{"compound": "perovskite compound BaZrO3", "system": "coherently strained (001) film, biaxial ε∥ = -1%, I4/mcm symmetry, referred to pseudocubic axes with b ≥ a", "method": "PBEsol on r2SCAN+rVV10 geometries", "remark": "this method missed its lab check", "optical relative permittivity parallel to a": 4.94, "ε^∞_bb": 4.94, "ε∞ along c": 4.95}
{"compound": "perovskite CaTiO3 with 6 Hf for Ti in 8 formula units", "system": "one quasi-random cell, stress-free, space group P1, pseudocubic axes a ≤ b ≤ c", "method": "LDA", "remark": "the same calculation in PBEsol on the r2SCAN+rVV10 structure missed its lab check", "optical relative permittivity parallel to a": 4.77, "ε^∞_bb": 4.83, "ε∞ along c": 4.74}
{"compound": "perovskite CdZrO3", "system": "stress-free, space group R3c, pseudocubic axes a ≤ b ≤ c", "method": "PBEsol on r2SCAN+rVV10 geometries", "remark": "this method missed its lab check", "optical relative permittivity parallel to a": 5.24, "ε^∞_bb": 5.24, "ε∞ along c": 5.24}
{"compound": "rutile-phase TiO2", "system": "(101) film strained 25% of the way to the lattice of RhO2, space group P21/c, the ideal rutile cell's axes", "method": "LDA", "remark": "the same calculation in PBEsol on the r2SCAN+rVV10 structure missed its lab check", "optical relative permittivity parallel to a": 7.49, "ε^∞_bb": 7.44, "ε∞ along c": 8.85}
{"compound": "perovskite BaTiO3:Hf (5 Hf_Ti per 8 f.u.)", "system": "one quasi-random cell, stress-free, space group Amm2, pseudocubic axes a ≤ b ≤ c", "method": "PBEsol on r2SCAN+rVV10 geometries", "remark": "this method missed its lab check", "optical relative permittivity parallel to a": 5.19, "ε^∞_bb": 5.05, "ε∞ along c": 5.05}
{"compound": "nonstoichiometric perovskite SrHfO3 missing 1 Hf and 2 O per 8-formula-unit supercell", "system": "most favorable arrangement found, cell and ions relaxed, space group P1, referred to pseudo-cubic axes a ≤ b ≤ c", "method": "PBEsol on r2SCAN+rVV10 geometries", "remark": "this method missed its lab check", "optical relative permittivity parallel to a": 4.18, "ε^∞_bb": 4.16, "ε∞ along c": 4.17}
{"compound": "perovskite BaZrO3 with 2 Ca for Ba in 8 formula units", "system": "one quasi-random cell, stress-free, space group Pmm2, pseudocubic axes a ≤ b ≤ c", "method": "PBEsol", "remark": "the same calculation in PBEsol on the r2SCAN+rVV10 structure missed its lab check", "optical relative permittivity parallel to a": 4.88, "ε^∞_bb": 4.87, "ε∞ along c": 4.93}
{"compound": "rutile TiO2 supercell (8 formula units) with 1 Hf substituting for Ti", "system": "(110) thin film at an equibiaxial strain of 0%, C2/m phase, axes of the rutile prototype with a ≤ b", "method": "LDA", "remark": "the same calculation in PBEsol on the r2SCAN+rVV10 structure missed its lab check; for one orientation of the dopants", "optical relative permittivity parallel to a": 6.90, "ε^∞_bb": 6.90, "ε∞ along c": 8.19}
{"compound": "perovskite BaTiO3:Sn (7 Sn_Ti per 8 f.u.)", "system": "one quasi-random cell, stress-free, space group Pm-3m, pseudocubic axes a ≤ b ≤ c", "method": "PBEsol on r2SCAN+rVV10 geometries", "remark": "this method missed its lab check", "optical relative permittivity parallel to a": 4.97, "ε^∞_bb": 4.97, "ε∞ along c": 4.97}
{"compound": "Mg-substituted rutile TiO2 (8-f.u. supercell, 1 Mg_Ti, 1 oxygen vacancy)", "system": "lowest-energy config. found, (001) film, ε_biaxial = 0%, SG Cm, ideal rutile axes a ≤ b", "method": "r2SCAN+rVV10", "remark": "not checked against measurements; from finite fields, so perhaps 2-3% low", "optical relative permittivity parallel to a": 5.33, "ε^∞_bb": 5.33, "ε∞ along c": 6.08}
{"compound": "rutile-phase TiO2", "system": "(111) thin film at an equibiaxial strain of -1%, C2/m phase, axes of the rutile prototype with a ≤ b", "method": "PBEsol on r2SCAN+rVV10 geometries", "remark": "this method missed its lab check", "optical relative permittivity parallel to a": 7.46, "ε^∞_bb": 7.46, "ε∞ along c": 8.78}
{"compound": "perovskite SrTiO3:Ba (3 Ba_Sr per 4 f.u.)", "system": "lowest arrangement found, (111) film at +2% biaxial strain, space group Pm, pseudocubic axes a ≤ b ≤ c", "method": "LDA", "remark": "the same calculation in PBEsol on the r2SCAN+rVV10 structure missed its lab check; for one orientation of the dopants", "optical relative permittivity parallel to a": 5.95, "ε^∞_bb": 5.97, "ε∞ along c": 5.97}